* bare Pt(111), H2O adsorbed on a full inhibitor layer of pyridine (bound by pyridine → C5H4N* + ½ H2; 4.2 per nm²), 1.67 nm² cell: r²SCAN+rVV10 shortest distance from the molecule's H to the surface's C 2.27 Å, net Bader charge of the adsorbed molecule -0.04 e
* bare TiN(100) surface, H2O adsorbed on a full inhibitor layer of butylphosphonic acid (bound by BuPO3H2 → PC4H10O3* + ½ H2; 5.6 per nm²), surface cell area 1.78 nm²: r²SCAN+rVV10 (remark: its electronic state is in doubt) shortest distance from the molecule's H to the surface's C 2.49 Å, net Bader charge of the adsorbed molecule 0.00 e
* Si(100)-(2×1), with one H on each dimer atom, carrying the product of Si-H* + Ru(tmm)(CO)3 → Si-Ru(CO)3(tmm·H)*, H2 adsorbed, surface cell area 1.18 nm²: r²SCAN+rVV10 (remark: the precursor's own reaction is doubtful) shortest distance from the molecule's H to the surface's C 3.09 Å